Calculated properties

DFT-PBEsol run on LaCl₂I (#11) finished: polycrystalline shear modulus in the Voigt-Reuss-Hill approximation = 17.10 GPa, aggregate Young's modulus Y (VRH) = 43.37 GPa, highest Gamma-point phonon wavenumber of the calculated cell = 229.0 cm-1, VRH Poisson's ratio = 0.268, longitudinal sound velocity vl (polycrystalline) = 3.345 km/s, polycrystalline transverse sound velocity = 1.882 km/s
MACE-MPA-0 (machine-learned potential) run on Pt₂NdSiGe (#107), 1/1 superlattice finished: polycrystalline shear modulus in the Voigt-Reuss-Hill approximation = 33.58 GPa, aggregate Young's modulus Y (VRH) = 91.59 GPa, highest Gamma-point phonon wavenumber of the calculated cell = 311.0 cm-1, VRH Poisson's ratio = 0.364, longitudinal sound velocity vl (polycrystalline) = 3.709 km/s, polycrystalline transverse sound velocity = 1.717 km/s
PET-OMAD-S (machine-learned potential) run on GaAlRe₂Si₂ (#99), 1/1 superlattice finished: polycrystalline shear modulus in the Voigt-Reuss-Hill approximation = 145.2 GPa, aggregate Young's modulus Y (VRH) = 351.6 GPa, highest Gamma-point phonon wavenumber of the calculated cell = 472.0 cm-1, VRH Poisson's ratio = 0.210, longitudinal sound velocity vl (polycrystalline) = 6.058 km/s, polycrystalline transverse sound velocity = 3.668 km/s
PET-OMat-S (machine-learned potential) run on WNi₄CoFe₂ (#123), 1/1 superlattice finished: polycrystalline shear modulus in the Voigt-Reuss-Hill approximation = 94.96 GPa, aggregate Young's modulus Y (VRH) = 243.9 GPa, elastic stiffness constant C11 = 248.6 GPa, elastic stiffness constant C12 = 160.8 GPa, elastic stiffness constant C13 = 145.6 GPa, elastic stiffness constant C33 = 297.3 GPa
PET-OMAD-S (machine-learned potential) run on Ti₂CdSi (#166) finished: polycrystalline shear modulus in the Voigt-Reuss-Hill approximation = 19.42 GPa, aggregate Young's modulus Y (VRH) = 53.94 GPa, elastic stiffness constant C11 = 103.7 GPa, elastic stiffness constant C12 = 53.50 GPa, elastic stiffness constant C13 = 77.33 GPa, elastic stiffness constant C33 = 121.3 GPa
SevenNet-0 (machine-learned potential) run on Al₂MoCrV₂Nb₂ (#31), 2/2 superlattice finished: polycrystalline shear modulus in the Voigt-Reuss-Hill approximation = 63.69 GPa, aggregate Young's modulus Y (VRH) = 172.0 GPa, VRH Poisson's ratio = 0.350, longitudinal sound velocity vl (polycrystalline) = 6.427 km/s, polycrystalline transverse sound velocity = 3.087 km/s, Debye characteristic temperature from elastic data = 417.1 K
PET-OMAD-S (machine-learned potential) run on Ir₄CaSr₂Ba (#6), 1/1 superlattice finished: polycrystalline shear modulus in the Voigt-Reuss-Hill approximation = 23.86 GPa, aggregate Young's modulus Y (VRH) = 63.79 GPa, highest Gamma-point phonon wavenumber of the calculated cell = 279.4 cm-1, VRH Poisson's ratio = 0.337, longitudinal sound velocity vl (polycrystalline) = 3.352 km/s, polycrystalline transverse sound velocity = 1.664 km/s
PET-OMAD-S (machine-learned potential) run on ordered CdSe₀.₅S₀.₅ (#156), 3/3 superlattice finished: polycrystalline shear modulus in the Voigt-Reuss-Hill approximation = 15.74 GPa, aggregate Young's modulus Y (VRH) = 43.11 GPa, VRH Poisson's ratio = 0.370, longitudinal sound velocity vl (polycrystalline) = 3.798 km/s, polycrystalline transverse sound velocity = 1.727 km/s, Debye characteristic temperature from elastic data = 194.6 K
EAM (force field) run on CoFe₃Mo (#8) finished: polycrystalline shear modulus in the Voigt-Reuss-Hill approximation = 76.63 GPa, aggregate Young's modulus Y (VRH) = 201.8 GPa, VRH Poisson's ratio = 0.317, longitudinal sound velocity vl (polycrystalline) = 5.732 km/s, polycrystalline transverse sound velocity = 2.970 km/s, Debye characteristic temperature from elastic data = 428.5 K
MACE-MPA-0 (machine-learned potential) run on SnInRu (#127), 1/1 superlattice finished: polycrystalline shear modulus in the Voigt-Reuss-Hill approximation = 48.14 GPa, aggregate Young's modulus Y (VRH) = 123.4 GPa, VRH Poisson's ratio = 0.282, longitudinal sound velocity vl (polycrystalline) = 4.182 km/s, polycrystalline transverse sound velocity = 2.305 km/s, Debye characteristic temperature from elastic data = 279.7 K
Stillinger-Weber (force field) run on Hg₃S₂Se (#9) finished: polycrystalline shear modulus in the Voigt-Reuss-Hill approximation = 22.23 GPa, aggregate Young's modulus Y (VRH) = 59.61 GPa, VRH Poisson's ratio = 0.341, longitudinal sound velocity vl (polycrystalline) = 3.411 km/s, polycrystalline transverse sound velocity = 1.677 km/s, Debye characteristic temperature from elastic data = 189.1 K
MACE-MPA-0 (machine-learned potential) run on Ga₂Cu₂ZrHf (#164), 1/1 superlattice finished: polycrystalline shear modulus in the Voigt-Reuss-Hill approximation = 70.76 GPa, aggregate Young's modulus Y (VRH) = 176.2 GPa, highest Gamma-point phonon wavenumber of the calculated cell = 230.4 cm-1, VRH Poisson's ratio = 0.245, longitudinal sound velocity vl (polycrystalline) = 4.813 km/s, polycrystalline transverse sound velocity = 2.796 km/s
PET-MAD-S 1.6 (machine-learned potential) run on SnPbCdZnRb₄ (#8) finished: polycrystalline shear modulus in the Voigt-Reuss-Hill approximation = 6.01 GPa, aggregate Young's modulus Y (VRH) = 15.45 GPa, highest Gamma-point phonon wavenumber of the calculated cell = 219.2 cm-1, VRH Poisson's ratio = 0.285, longitudinal sound velocity vl (polycrystalline) = 2.177 km/s, polycrystalline transverse sound velocity = 1.194 km/s
SevenNet-0 (machine-learned potential) run on In₄AgNi (#125), 1/1 superlattice (remark: doubtful: it relaxed to a cell whose proportions differ from the given one's by over 8%) finished: polycrystalline shear modulus in the Voigt-Reuss-Hill approximation = 9.14 GPa, aggregate Young's modulus Y (VRH) = 26.06 GPa, VRH Poisson's ratio = 0.426, longitudinal sound velocity vl (polycrystalline) = 2.943 km/s, polycrystalline transverse sound velocity = 1.055 km/s, Debye characteristic temperature from elastic data = 129.1 K
PET-OMat-S (machine-learned potential) run on AgFeY₂ (#123) finished: polycrystalline shear modulus in the Voigt-Reuss-Hill approximation = 24.90 GPa, aggregate Young's modulus Y (VRH) = 66.84 GPa, elastic stiffness constant C11 = 121.3 GPa, elastic stiffness constant C12 = 40.15 GPa, elastic stiffness constant C13 = 57.89 GPa, elastic stiffness constant C33 = 84.57 GPa
hybrid DFT (HSE06) run on MgAsP (#24), 1/1 superlattice finished: polycrystalline shear modulus in the Voigt-Reuss-Hill approximation = 22.68 GPa, aggregate Young's modulus Y (VRH) = 58.18 GPa, VRH Poisson's ratio = 0.283, longitudinal sound velocity vl (polycrystalline) = 4.851 km/s, polycrystalline transverse sound velocity = 2.670 km/s, Debye characteristic temperature from elastic data = 313.1 K